Computed values

Formula	Symmetry	System	Method	Remark	Energy relative to the P6̄m2 ordering [meV/atom]
YRu₃AlSn	P6₃/mmc, No. 194	-	MACE-MPA-0 (machine-learned potential)	-	17.99
LiSr₂AgP₂	Pmma, No. 51	-	MS2	doubtful: it includes the strain energy of another functional's geometry	-1.181
HfTi₃Sn₂	P3̄m1, No. 164	P-3m1 order with 57% unlike pairs	rSCAN	doubtful: it includes the strain energy of another functional's geometry	-72.38
AgAuIn₄	Amm2, No. 38	-	BEEF-vdW	doubtful: it includes the strain energy of another functional's geometry	-2.512
Cr₂CN	Pmmn, No. 59	-	RPA@r²SCAN	-	6.085